First-principles data

Q: What does rev-vdW-DF2 give for Al(N(CH3)2)2 adsorbed on Al-terminated θ-CuAl2(001)?
A: The d_min(Al_ads-Al_surf) is 2.52 Å, the shortest adsorbate-to-substrate N–Al bond distance is 2.10 Å, the intra-adsorbate Al–N bond length is 1.99 Å and the intra-adsorbate C–N bond length is 1.48 Å.

Task: estimate the HSE06 on r²SCAN+rVV10 geometries result for the alpha-PbO2-type polymorph of TiO2 with 2 yttrium and 1 molybdenum co-substituted for titanium in every 8 formula units (minimum-energy configuration among those examined, symmetry P1, at zero applied stress) (remark: not checked against measurements; the α-PbO2-type cell is partly reconstructed; the α-PbO2-type cell's phonons weren't tested).
Answer: theoretical band gap 3.66 eV

Task: estimate the r²SCAN-D4//ωB97X-D3(BJ) result for the gas-phase dissociative ionization e⁻ + BMe3(NCMe) → BMe3⁺ + MeCN + 2 e⁻ (NCMe: acetonitrile) (remark: not checked against measurements).
Answer: thermochemical threshold at 0 K 9.65 eV

Q: What does B2GP-PLYP-D3(BJ)//ωB97X-D3(BJ) give for gaseous Ta(vinyl)Cl4 (name: tetrachloro(vinyl)tantalum) (remark: not checked against measurements)?
A: The vertical ionization potential is 10.40 eV, the adiabatic IP (cation undergoes rearrangement) is 8.92 eV, the electron affinity at the fixed neutral geometry is 1.88 eV, the adiabatic EA is 2.16 eV and the E(neutral) − E(anion) at the anion's equilibrium geometry is 2.39 eV.